Task: estimate the MACE-MPA-0 (machine-learned potential) result for ZrRuNiZn [F-43m, no. 216] (remark: without LO-TO splitting).
Answer: highest Γ-point phonon frequency 193 1/cm

Q: What does HSE06+D3(BJ) give for HfSnSe₂Te₂ [P-3m1, no. 164] (remark: without LO-TO splitting)?
A: The highest Γ-point phonon frequency is 256 1/cm.